DFT results

Formula; Symmetry; Method; Result
LaAu4In2; I4/mmm, No. 139; r2SCAN; "ρ 12.96 g/cm3; E_compound − E_competing phases 18 meV/atom; cohesive energy of the solid 3.77 eV atom⁻¹; N(E_F) 0.29 per eV per atom"
TaAlB; Cmcm, No. 63; r2SCAN; "ρ 9.73 g/cm3; E_compound − E_competing phases 58 meV/atom; cohesive energy of the solid 6.46 eV atom⁻¹; N(E_F) 0.32 per eV per atom"
Cd(SeH)Br; P63mc; r²SCAN+rVV10; "ρ 4.85 g/cm3; E_compound − E_competing phases 44 meV/atom; cohesive energy of the solid 2.50 eV atom⁻¹"
Ca7FeNb8F48; P-1, No. 2; r2SCAN; "ρ 2.99 g/cm3; E_compound − E_competing phases 42 meV/atom; cohesive energy of the solid 5.30 eV atom⁻¹"